Compound  Space group  Theory  Result
Bi4MgTe7  P-3m1  r2SCAN+rVV10  mean on site force constant (Bi) 76 N/m; mean on site force constant (Mg) 42 N/m; mean on site force constant (Te) 69 N/m
K2NaAlP2  Ibam  r2SCAN+rVV10  mean on site force constant (K) 31 N/m; mean on site force constant (Na) 52 N/m; mean on site force constant (Al) 144 N/m; mean on site force constant (P) 109 N/m
ReTe2Cl12  P-1  r2SCAN+rVV10  mean on site force constant (Re) 305 N/m; mean on site force constant (Te) 229 N/m; mean on site force constant (Cl) 86 N/m
LaGaSe2  Cm  r2SCAN+rVV10  mean on site force constant (La) 120 N/m; mean on site force constant (Ga) 87 N/m; mean on site force constant (Se) 93 N/m
titanium(II) bromide  P-3m1  r2SCAN+U+rVV10  mean on site force constant (Ti) 110 N/m; mean on site force constant (Br) 75 N/m
Sc2O2(SeO3)  P21/c  r2SCAN  mean on site force constant (Sc) 258 N/m; mean on site force constant (Se) 554 N/m; mean on site force constant (O) 221 N/m
Cs2KVF6  R-3m  r2SCAN+U  mean on site force constant (Cs) 33 N/m; mean on site force constant (K) 62 N/m; mean on site force constant (V) 406 N/m; mean on site force constant (F) 85 N/m
Cd2TeS  P-4m2  r2SCAN+rVV10  mean on site force constant (Cd) 84 N/m; mean on site force constant (Te) 117 N/m; mean on site force constant (S) 109 N/m
ZrNbP  Pnma  r2SCAN  mean on site force constant (Zr) 172 N/m; mean on site force constant (Nb) 258 N/m; mean on site force constant (P) 187 N/m
BaB4Se7  Pmn2_1  r2SCAN  mean on site force constant (Ba) 50 N/m; mean on site force constant (B) 197 N/m; mean on site force constant (Se) 180 N/m
BaTiTeO6  P312  r2SCAN  mean on site force constant (Ba) 82 N/m; mean on site force constant (Ti) 360 N/m; mean on site force constant (Te) 733 N/m; mean on site force constant (O) 224 N/m
Sr2Ti4O9F2  C2/m  r2SCAN  mean on site force constant (Sr) 93 N/m; mean on site force constant (Ti) 381 N/m; mean on site force constant (O) 214 N/m; mean on site force constant (F) 82 N/m
SnSiF6  C2/c  r2SCAN  mean on site force constant (Sn) 99 N/m; mean on site force constant (Si) 603 N/m; mean on site force constant (F) 172 N/m
La2MnO6  C2/c  r2SCAN+U  mean on site force constant (La) 176 N/m; mean on site force constant (Mn) 870 N/m; mean on site force constant (O) 202 N/m
Sr2YAlS5  Cmc21  r2SCAN  mean on site force constant (Sr) 72 N/m; mean on site force constant (Y) 152 N/m; mean on site force constant (Al) 193 N/m; mean on site force constant (S) 112 N/m
Sr3FeN3  P6_3/m  r2SCAN  mean on site force constant (Sr) 93 N/m; mean on site force constant (Fe) 479 N/m; mean on site force constant (N) 164 N/m
Na2Ba2UO2S4  P-1  r2SCAN  mean on site force constant (Na) 34 N/m; mean on site force constant (Ba) 76 N/m; mean on site force constant (U) 548 N/m; mean on site force constant (O) 179 N/m; mean on site force constant (S) 82 N/m
Gd5Y3O12  I212121  r2SCAN  mean on site force constant (Gd) 244 N/m; mean on site force constant (Y) 228 N/m; mean on site force constant (O) 154 N/m
type-IV clathrate elemental silicon  P6/mmm  r2SCAN  mean on site force constant (Si) 206 N/m
silver metagermanate  P2_12_12_1  r2SCAN  mean on site force constant (Ag) 88 N/m; mean on site force constant (Ge) 541 N/m; mean on site force constant (O) 231 N/m
SnV4O12  C2  r2SCAN  mean on site force constant (Sn) 385 N/m; mean on site force constant (V) 764 N/m; mean on site force constant (O) 266 N/m
Mn3AlB4  Pmmm  r2SCAN  mean on site force constant (Mn) 202 N/m; mean on site force constant (Al) 152 N/m; mean on site force constant (B) 257 N/m
γ-iron(III) oxide-hydroxide  Cmc2_1  r2SCAN+U+rVV10  mean on site force constant (Fe) 255 N/m; mean on site force constant (O) 275 N/m; mean on site force constant (H) 212 N/m
zincblende cadmium(II) telluride  F-43m  r2SCAN+rVV10  mean on site force constant (Cd) 76 N/m; mean on site force constant (Te) 105 N/m
Mg4ZnO5  C2/m  r2SCAN  mean on site force constant (Mg) 187 N/m; mean on site force constant (Zn) 149 N/m; mean on site force constant (O) 189 N/m
Mg3Ta2O8  Cmce  r2SCAN  mean on site force constant (Mg) 160 N/m; mean on site force constant (Ta) 800 N/m; mean on site force constant (O) 256 N/m
Zn2SnGeN4  I-4  r2SCAN  mean on site force constant (Zn) 153 N/m; mean on site force constant (Sn) 377 N/m; mean on site force constant (Ge) 421 N/m; mean on site force constant (N) 279 N/m
AlB2-type vanadium diboride  P6/mmm  r2SCAN  mean on site force constant (V) 255 N/m; mean on site force constant (B) 309 N/m
ThSi2-type yttrium disilicide  I4_1/amd  r2SCAN  mean on site force constant (Y) 84 N/m; mean on site force constant (Si) 132 N/m
VFe  Pm-3m  r2SCAN  mean on site force constant (V) 166 N/m; mean on site force constant (Fe) 120 N/m
Na3InCl6  P-31c  r2SCAN+rVV10  mean on site force constant (Na) 36 N/m; mean on site force constant (In) 173 N/m; mean on site force constant (Cl) 63 N/m
Ca4Nb2O9  P2_1/c  r2SCAN  mean on site force constant (Ca) 137 N/m; mean on site force constant (Nb) 484 N/m; mean on site force constant (O) 189 N/m